Calculated properties

Crystal; Space group; Functional; Result
Sc₃Mn₂Co₇; R3̄m, rhombohedral; r2SCAN; "resistivity times mean free path along worst axis 20.8 ×10⁻¹⁶ Ω m²; spin polarisation of current 35 %"
HfZn; Cmcm; r2SCAN; resistivity times mean free path along worst axis 20.2 ×10⁻¹⁶ Ω m²
YPdPt₂Si₂; P3̄m1, trigonal; r2SCAN; resistivity times mean free path along worst axis 96.8 ×10⁻¹⁶ Ω m²
AgGa; P6̄m2, hexagonal; r2SCAN; resistivity times mean free path along worst axis 10.7 ×10⁻¹⁶ Ω m²
MoCoAs; Pnma, orthorhombic; r2SCAN; "resistivity times mean free path along worst axis 43.5 ×10⁻¹⁶ Ω m²; spin polarisation of current 53 %"
Li₂Ca₃N₆; Pmma, orthorhombic; r2SCAN; "resistivity times mean free path along worst axis 87.8 ×10⁻¹⁶ Ω m²; spin polarisation of current 6 %"
Cu₃SeCl₂; Cc, monoclinic; r2SCAN; resistivity times mean free path along worst axis 41.7 ×10⁻¹⁶ Ω m²
CaLaRh; P3m1; r2SCAN+rVV10; resistivity times mean free path along worst axis 65.9 ×10⁻¹⁶ Ω m²
Sc₅Ag₃; P4/mmm, tetragonal; r2SCAN; resistivity times mean free path along worst axis 112 ×10⁻¹⁶ Ω m²
V₃Ir₂Pt₃; Immm, orthorhombic; r2SCAN; "resistivity times mean free path along worst axis 26.8 ×10⁻¹⁶ Ω m²; spin polarisation of current -7 %"
Pd₂AgGe₄; R3̄m, rhombohedral; r2SCAN; resistivity times mean free path along worst axis 18.6 ×10⁻¹⁶ Ω m²
YMg₅Cu₂; Immm, orthorhombic; r2SCAN; resistivity times mean free path along worst axis 11.7 ×10⁻¹⁶ Ω m²
Ca2Ni4Ge3Sb; P-4m2; r2SCAN; resistivity times mean free path along worst axis 48.3 ×10⁻¹⁶ Ω m²
Sc4Rh3Al; P4/mmm; r2SCAN; resistivity times mean free path along worst axis 16.0 ×10⁻¹⁶ Ω m²
Zr₂RhIr₃Si₄; P4̄m2, tetragonal; r2SCAN; resistivity times mean free path along worst axis 27.8 ×10⁻¹⁶ Ω m²
Sc₂CoSn₂; C2/m, monoclinic; r2SCAN; resistivity times mean free path along worst axis 66.6 ×10⁻¹⁶ Ω m²
Mg₂Rh₄Zn₂B; I4/mmm, tetragonal; r2SCAN; resistivity times mean free path along worst axis 17.4 ×10⁻¹⁶ Ω m²
Ca₂SnBi₅; Cmmm, orthorhombic; r2SCAN+rVV10; resistivity times mean free path along worst axis 12.7 ×10⁻¹⁶ Ω m²
ordered Ba₀.₅Ca₀.₅AgIn; P3̄m1, trigonal; r2SCAN; resistivity times mean free path along worst axis 39.1 ×10⁻¹⁶ Ω m²
La₃Rh; Cmcm, orthorhombic; r2SCAN; "resistivity times mean free path along worst axis 21.4 ×10⁻¹⁶ Ω m²; spin polarisation of current 8 %"
Mg₇Pd; R3̄m, rhombohedral; r2SCAN; resistivity times mean free path along worst axis 15.1 ×10⁻¹⁶ Ω m²
ZrTiCu; P4/mmm, tetragonal; r2SCAN; resistivity times mean free path along worst axis 38.9 ×10⁻¹⁶ Ω m²
Hf₃FeGa₃Ge₂; P6̄2m, hexagonal; r2SCAN; resistivity times mean free path along worst axis 27.7 ×10⁻¹⁶ Ω m²
Pd₂Ge; I4/mmm, tetragonal; r2SCAN; resistivity times mean free path along worst axis 16.0 ×10⁻¹⁶ Ω m²
TiRhPdAl; I4̄m2, tetragonal; r2SCAN; resistivity times mean free path along worst axis 43.3 ×10⁻¹⁶ Ω m²
NbMo2; I4/mmm; r2SCAN; resistivity times mean free path along worst axis 9.78 ×10⁻¹⁶ Ω m²
Ti5Si3N; P63/mcm; r2SCAN; resistivity times mean free path along worst axis 27.6 ×10⁻¹⁶ Ω m²
Fe₅Ir; P4/mmm, tetragonal; r2SCAN; "resistivity times mean free path along worst axis 13.6 ×10⁻¹⁶ Ω m²; spin polarisation of current 41 %"
Rh5Sn3; Pbam; r2SCAN; resistivity times mean free path along worst axis 24.8 ×10⁻¹⁶ Ω m²
V₂CrRh; P4/mmm, tetragonal; r2SCAN; "resistivity times mean free path along worst axis 16.2 ×10⁻¹⁶ Ω m²; spin polarisation of current 42 %"
LaNiOs; Imma, orthorhombic; r2SCAN; "resistivity times mean free path along worst axis 22.2 ×10⁻¹⁶ Ω m²; spin polarisation of current 1 %"
Ba3Mg2Sn9; Immm; r2SCAN; resistivity times mean free path along worst axis 49.6 ×10⁻¹⁶ Ω m²